1. rhombohedral cadmium metastannate, +3% uniaxial deformation along [0001]: LDA energy relative to the unstrained structure 4.334 meV per atom, uniaxial stress (+ tensile, − compressive) 3.947 GPa
2. In6GaTe6Se [R3m], +1% biaxial strain in the (0001) plane: PBEsol mean atomic volume 28.1 Å³ per atom
3. mercury zinc antimonide HgZnSb [P4/nmm]: PBE (remark: doubtful) density of states within about 0.2 eV of the Fermi energy 0.287 states/eV per atom
4. Si₃As₄ [P31c], -3.6% (0001) biaxial strain: r2SCAN lowest zone-centre optic mode frequency (negative when imaginary) 53.49 cm⁻¹